First-principles data

crystal & space group & method & result \\
\hline
Co3O2F4 & P21 & r2SCAN+U & largest sphere-integrated spin magnetic moment 2.84 μB \\
Cu$_{4}$CrSe$_{4}$ & I$\bar{4}$2m & r²SCAN & electronic DOS at the Fermi energy 0.32 per eV per atom \\
Sc$_{2}$Zr$_{5}$Al & Amm2 & r²SCAN & mean atoms-in-molecules (AIM) charge on Sc 1.17 e; mean atoms-in-molecules (AIM) charge on Zr -0.20 e; mean atoms-in-molecules (AIM) charge on Al -1.33 e \\
Mg2NiPd9 & P4/mmm & r²SCAN & E$_{f}$ -0.30 eV per atom \\
PrPm$_{2}$In$_{3}$Te$_{6}$ & C2/m & r2SCAN+rVV10 & N(E$_{F}$) including spin-orbit coupling 0.03 per eV per atom \\
Cs$_{3}$KNa$_{2}$As$_{2}$ & P3m1 & r2SCAN+rVV10 & mean atoms-in-molecules (AIM) charge on Cs 0.59 e; mean atoms-in-molecules (AIM) charge on K 0.72 e; mean atoms-in-molecules (AIM) charge on Na 0.75 e; mean atoms-in-molecules (AIM) charge on As -2.00 e \\
C$_{18}$H$_{14}$N$_{4}$O$_{2}$ & P$\bar{1}$ & r2SCAN + SOC & r2SCAN gap with SOC 3.09 eV \\
LiTl2CdCl5 & Cmc21 & r2SCAN+rVV10 & V$_{zz}$ at the Li nucleus 0.105 ×10²¹ V/m²; quadrupole asymmetry parameter for lithium 0.38; absolute value of the nuclear quadrupole coupling constant of lithium 0.102 MHz; highest-frequency Li NQR line 0.052 MHz; V$_{zz}$ at the Cd nucleus 3.93 ×10²¹ V/m²; quadrupole asymmetry parameter for cadmium 0.81 \\
C$_{12}$H$_{16}$Cs$_{2}$N$_{12}$O$_{16}$Zn & C2/m & r2SCAN + SOC & spin-orbit-induced spin splitting in the valence band 0.00 meV; valence-band spin-splitting coefficient α 0.00 eV Å; conduction-band spin splitting Δ$_{c}$ 0.00 meV; spin-splitting strength α in the conduction band 0.00 eV Å \\
ordered Hf$_{0.25}$Ti$_{0.75}$Si & Pm & r²SCAN & average Bader volume per Hf atom 14.2 Å³; average Bader volume per Ti atom 10.8 Å³; average Bader volume per Si atom 19.0 Å³ \\
Hf3Sn2S8 & C2/m & r²SCAN & C$_{46}$ -0.8 GPa \\
Rb$_{3}$U$_{2}$PuTe$_{6}$ & C2/m & r2SCAN+rVV10 & m$_{e}$*[010] 0.69 mₑ \\
YCu$_{3}$Au$_{2}$ & P6/mmm & r²SCAN & average Bader volume per Y atom 15.7 Å³; average Bader volume per Cu atom 14.5 Å³; average Bader volume per Au atom 20.8 Å³ \\
TiF & R-3m & r2SCAN+U+rVV10 & density 4.14 g cm⁻³ \\
Sc3In2Te6 & C2/m & r2SCAN+rVV10 & average Bader volume per Sc atom 12.0 Å³; average Bader volume per In atom 25.0 Å³; average Bader volume per Te atom 41.9 Å³ \\
C$_{4}$H$_{2}$ClF$_{6}$N$_{3}$O & P$\bar{1}$ & r2SCAN+rVV10 & absolute value of the nuclear quadrupole coupling constant of chlorine 69.1 MHz; highest-frequency Cl NQR line 34.6 MHz \\